Simulation summary

Calculations on Sr2ZrSe4 (Pnma) with r2SCAN yield a calculated energy band gap of 1.2 eV.
With HSE06, we obtain for LiScRhBi (F-43m) a calculated energy band gap of 0.6 eV.
Calculations on NbVSb4 (Cm) with r2SCAN yield a calculated energy band gap of 0.0 eV.
With DD-RSH-CAM with spin-orbit coupling, we obtain for Y3O3TeCl (R3m) a calculated energy band gap of 1.8 eV.